Computed values

At the SevenNet-l3i5 (machine-learned potential) level, FePtPd2 (P3m1) shows a lowest optical-branch frequency at the BZ center (negative for an imaginary mode) of 55.51 cm^-1.
According to rVV10, C8H6Te2 (P21/c, #14) has a lowest optical-branch frequency at the BZ center (negative for an imaginary mode) of 29.68 cm^-1.
According to EAM (force field), ordered W1.5Mo1.5Pt (P-4m2, #115) has a lowest optical-branch frequency at the BZ center (negative for an imaginary mode) of 63.55 cm^-1.
According to PET-OMat-S (machine-learned potential), Ti2Si2WC5 (P3m1, #156) has a lowest optical-branch frequency at the BZ center (negative for an imaginary mode) of 67.16 cm^-1.
According to PET-OMat-S (machine-learned potential), Co8Ag (I4/mmm, #139) has a lowest optical-branch frequency at the BZ center (negative for an imaginary mode) of 114.1 cm^-1.
According to SevenNet-l3i5 (machine-learned potential), YHfTaO6 (P-31c) has a lowest optical-branch frequency at the BZ center (negative for an imaginary mode) of 63.87 cm^-1.
According to PET-OMAD-S (machine-learned potential), Bi2SnZn (I-42d, #122) has a lowest optical-branch frequency at the BZ center (negative for an imaginary mode) of 25.61 cm^-1.
At the PET-OMat-S (machine-learned potential) level, RhCo2Fe (I4/mmm, #139) shows a lowest optical-branch frequency at the BZ center (negative for an imaginary mode) of 157.7 cm^-1.